La3CuAu2 [Cmmm] | r²SCAN | states at the Fermi level: 0.75 per eV per atom
SrMg2ZnIn4 [No. 166] | r²SCAN | states at the Fermi level: 0.31 per eV per atom
Ca3MgCu2 [No. 12] | r²SCAN | states at the Fermi level: 0.63 per eV per atom
NdZn3 [No. 62] | r²SCAN | states at the Fermi level: 0.56 per eV per atom
Ir5Ga3 [No. 65] | r²SCAN | states at the Fermi level: 0.58 per eV per atom
Ni2CuZn9 [No. 2] | r²SCAN | states at the Fermi level: 0.24 per eV per atom
ZrRh6Ge4 [No. 187] | r²SCAN | states at the Fermi level: 0.37 per eV per atom
SrNiPdBi2 [No. 11] | r²SCAN | states at the Fermi level: 0.48 per eV per atom
TiCrMn [No. 38] | r²SCAN | states at the Fermi level: 0.71 per eV per atom
Hf3MnFe2 [No. 123] | r²SCAN | states at the Fermi level: 0.67 per eV per atom
La2Ni3Zn2 [No. 12] | r²SCAN | states at the Fermi level: 0.48 per eV per atom
CaCu4Al6 [No. 187] | r²SCAN | states at the Fermi level: 0.27 per eV per atom
Co4RhS8 [C2/m] | r²SCAN | states at the Fermi level: 0.63 per eV per atom
FeB-type hafnium monoboride [No. 62] | r²SCAN | states at the Fermi level: 0.37 per eV per atom
Na3Ce3GeS8 [R-3m] | r2SCAN+rVV10 | states at the Fermi level: 1.00 per eV per atom
Ca2LaYS4 [No. 10] | r²SCAN | states at the Fermi level: 0.37 per eV per atom
Sc6Ge2AsSe3 [No. 12] | r²SCAN | states at the Fermi level: 0.20 per eV per atom
Pd2Zn13 [No. 12] | r²SCAN | states at the Fermi level: 0.21 per eV per atom
Ca4LaSe5 [I4/mmm] | r2SCAN+rVV10 | states at the Fermi level: 0.17 per eV per atom
Pt5CdGe [No. 123] | r²SCAN | states at the Fermi level: 0.62 per eV per atom
YAu4Bi [No. 191] | r²SCAN | states at the Fermi level: 0.39 per eV per atom
MgCo3In2 [P4/mmm] | r²SCAN | states at the Fermi level: 0.39 per eV per atom
LaGaSb2 [No. 191] | r2SCAN+rVV10 | states at the Fermi level: 0.24 per eV per atom
CoSbTe [No. 10] | r²SCAN | states at the Fermi level: 0.22 per eV per atom
Ti12RhGa3 [No. 123] | r²SCAN | states at the Fermi level: 0.94 per eV per atom
Ba2NiRhZn6 [No. 166] | r²SCAN | states at the Fermi level: 0.40 per eV per atom
TiPd3Zn [C2/m] | r²SCAN | states at the Fermi level: 0.45 per eV per atom
CrRh4Ga3 [No. 166] | r²SCAN | states at the Fermi level: 0.37 per eV per atom
BaPd5Ge3 [Cmcm] | r²SCAN | states at the Fermi level: 0.40 per eV per atom
Dy2BiO2 [No. 139] | r²SCAN | states at the Fermi level: 0.12 per eV per atom
Y2Ni16Al [No. 160] | r²SCAN | states at the Fermi level: 1.00 per eV per atom
LaGaSn [No. 9] | r²SCAN | states at the Fermi level: 0.064 per eV per atom